Calculated properties

| Compound | Case | Method | Remark | Change from spin-orbit coupling in the optical effective mass (undoped host with as many electrons in rigid bands) [%] |
|---|---|---|---|---|
| bulk AlSb (F-43m) in which Te substitutes for 6.25% of the Sb (N_Te = 1.1×10²¹ cm⁻³) | periodically repeated neutral impurities, r2SCAN+rVV10 lattice of the pure host | r2SCAN meta-GGA | the same calculation in HSE06 missed its lab check | 1 |
| molybdenum-doped Zn2SnO4 (P4122) with Mo substituting on 3.12% of Zn sites (7.7×10²⁰ cm⁻³) | neutral dopants in a periodic supercell, site with 6 O neighbours, lattice fixed at the undoped host's r2SCAN values | r2SCAN meta-GGA | the same calculation in HSE06 missed its lab check | 0.0 |
| ZnO:Y (P6₃mc) with [Y] = 5.9×10²⁰ cm⁻³ (1.39% of Zn sites) | periodic arrangement of neutral dopant atoms, cell size and shape as in the undoped r2SCAN bulk | r2SCAN meta-GGA | the same calculation in HSE06 missed its lab check | 0.0 |
| bulk AlAs (F-43m) in which Sn substitutes for 6.25% of the Al (N_Sn = 1.4×10²¹ cm⁻³) | periodic arrangement of neutral dopant atoms, cell size and shape as in the undoped r2SCAN bulk | r2SCAN meta-GGA | the same calculation in HSE06 missed its lab check | 0.0 |